Computed values

- theta-Al2O3, vacancy-Mg pair (V_O–Mg_Al), charge 0, spin 1/2, on the O site with 3 Al at a mean 1.83 Å and the Al site with 6 O at a mean 1.93 Å, about C1 symmetry, nucleus: Mg with 5 O at 1.95 to 2.10 Å, part of the defect, 3.33 Å from the atom with the most spin: PBEsol on HSE06 geometries (remark: this charge is never the stable one) ²⁵Mg quadrupolar coupling constant CQ 12.7 MHz, Voronoi atomic spin population ρ 0.108 electrons
- 4H-SiC (P63mc, hexagonal), Mg-Mg pair (Mg_Si–Mg_Si), 4H polytype, charge -1, spin 3/2, on the hexagonal site of Si and the quasi-cubic site of Si, about C1 symmetry, nucleus: Mg with 4 C at 2.05 to 2.17 Å, part of the defect, 2.07 Å from the atom with the most spin: PBEsol on HSE06 geometries (remark: the sign means little, as η is near 1) ²⁵Mg quadrupolar coupling constant CQ 7.68 MHz
- MgO, vacancy-Ga pair (V_Mg–Ga_Mg), charge +2, spin 3/2, about C2v symmetry, nucleus: Mg with 6 O at 2.03 to 2.20 Å, 4.78 Å from the atom with the most spin, mean of 2 alike: HSE06 hybrid DFT ²⁵Mg quadrupolar coupling constant CQ 3.60 MHz, η_EFG 0.08, Voronoi atomic spin population ρ 0.005 electrons, s-orbital spin population in the atom's PAW sphere -0.002 electrons, atomic p spin population ρp (PAW sphere) 0.001 electrons, d-projected spin magnetization within the atom's PAW sphere 0.002 electrons
- AlN, Zn-Mg pair (Zn_Al–Mg_Al), charge +1, spin 3/2, about C1 symmetry, nucleus: Mg with 4 N at 1.98 to 2.25 Å, part of the defect, 2.25 Å from the atom with the most spin: r²SCAN on HSE06 geometries (remark: the ground state is unsure) ²⁵Mg quadrupolar coupling constant CQ 18.1 MHz, Voronoi atomic spin population ρ 0.035 electrons